Computed values

BaNiPb₂ (space group Cmcm, No. 63), +1% uniaxial deformation along [100]; r2SCAN; longest Ba–X distance (X = first-shell neighbor) 3.892 Å; average strain perpendicular to the loading direction -0.240 %